First-principles data

compound; symmetry; functional; CIELAB lightness; CIE 1976 a* coordinate; CIELAB yellow-blue coordinate b*; C*_ab
monoclinic Pt5IrMg6; P2/m, monoclinic; r²SCAN; 84; 1; 3; 3
orthorhombic Au3PdBa2; Pmm2, orthorhombic; r²SCAN; 69; 1; 2; 3
hexagonal Ir3TiY2; P6_3/mmc, hexagonal; r²SCAN; 78; 3; 1; 3
tetragonal Pd4MgBa2Sb3; P-4m2, tetragonal; r²SCAN; 73; 5; 15; 16
rhombohedral NbZr3C2N2; R-3m, rhombohedral; r²SCAN; 70; 24; 33; 41
orthorhombic Sn9Pd2Sr3; Immm, orthorhombic; r²SCAN; 82; -1; 0.00; 1
monoclinic AlZn2Ag8; C2/m, monoclinic; r²SCAN; 90; 6; 12; 13
monoclinic IrNiY3; C2/m, monoclinic; r²SCAN; 78; -1; 2; 2
tetragonal Pd5MgP; P4/mmm, tetragonal; r²SCAN; 82; 1; 3; 3
hexagonal Ni9Ca5P7; P-6, hexagonal; r²SCAN; 72; -1; 4; 4
monoclinic Y6C2NTe3; C2/m, monoclinic; r²SCAN; 65; -3; 10; 10
trigonal Ti3Te4Se2; P3m1, trigonal; r2SCAN+rVV10; 66; -3; 2; 4
orthorhombic Ag4NaBr6; Amm2, orthorhombic; r2SCAN+rVV10; 34; -3; -10; 11
Fe9Rh7; Pm-3m; r²SCAN; 80; -2; -2; 3
tetragonal Zn2YBa; P4/mmm, tetragonal; r²SCAN; 78; -2; 0.00; 2
trigonal AuPt2Mg6; P-3m1, trigonal; r²SCAN; 87; 1; 5; 5
monoclinic RhWV4; C2/m, monoclinic; r²SCAN; 83; 0.00; 4; 4
tetragonal Pt3ScCa2Si4; P-4m2, tetragonal; r²SCAN; 77; 3; 0.00; 3
tetragonal Pt2Pd2Sr2P3; I-4m2, tetragonal; r²SCAN; 72; 3; 3; 4
tetragonal AgPt3Ca2Si4; P-4m2, tetragonal; r²SCAN; 82; 0.00; 12; 12
tetragonal AlGa3Ni4La2; P-4m2, tetragonal; r²SCAN; 80; 1; 7; 7
tetragonal AlIn2Zr; I-4m2, tetragonal; r²SCAN; 80; -3; -4; 5
monoclinic Ga2Zn2Ag4Mg; C2/m, monoclinic; r²SCAN; 90; 1; -2; 2
monoclinic RhCa2As2; C2/m, monoclinic; r²SCAN; 68; 2; 4; 4